Calculated properties

Q: What does r2SCAN meta-GGA give for Li2SnGeS4 in Cm?
A: The magnetic moment is 0.00 μB/atom.

Task: estimate the r2SCAN meta-GGA result for Mg5CuAu6 in Immm.
Answer: magnetic moment 0.00 μB/atom

Q: What does r2SCAN meta-GGA give for orthorhombic Sr2Y2O5 in Pbam, orthorhombic?
A: The magnetic moment is 0.00 μB/atom.

Task: estimate the r2SCAN meta-GGA result for Ag3Sn2Ge3P6 in I-43m.
Answer: magnetic moment 0.00 μB/atom

Q: What does r2SCAN+rVV10 give for monoclinic BiScS2 in C2/c, monoclinic?
A: The magnetic moment is 0.00 μB/atom.

Task: estimate the r2SCAN+rVV10 result for CsSnS3 in P-1.
Answer: magnetic moment 0.00 μB/atom

Q: What does r2SCAN meta-GGA give for orthorhombic Zn2SnSiN4 in Pmn2_1, orthorhombic?
A: The magnetic moment is 0.00 μB/atom.

Q: What does HSE06 hybrid DFT give for monoclinic K2Cu2ThS4 in C2/m, monoclinic?
A: The magnetic moment is 0.00 μB/atom.

Q: What does r2SCAN+U give for Li2FeSiO4 in Pmn21?
A: The magnetic moment is 0.00 μB/atom.

Q: What does r2SCAN+rVV10 give for orthorhombic Y7Pt2Se2 in Imm2, orthorhombic?
A: The magnetic moment is 0.00 μB/atom.

Q: What does r2SCAN meta-GGA give for orthorhombic GdV2O4 in Pnma, orthorhombic?
A: The magnetic moment is 0.00 μB/atom.

Q: What does HSEsol give for tetragonal MgGa2Te4 in I-4, tetragonal?
A: The magnetic moment is 0.00 μB/atom.

Task: estimate the r2SCAN meta-GGA result for Ho3Tm2S6 in C2/m (remark: 4f moments left out).
Answer: magnetic moment 0.00 μB/atom

Task: estimate the r2SCAN meta-GGA result for orthorhombic La2Cu2Tl in Cmmm, orthorhombic.
Answer: magnetic moment 0.00 μB/atom

Task: estimate the r2SCAN+rVV10 result for aluminium nitride.
Answer: magnetic moment 0.00 μB/atom

Q: What does r2SCAN+rVV10 give for monoclinic Ti2(PO4)2(SO4) in Pc, monoclinic?
A: The magnetic moment is 0.00 μB/atom.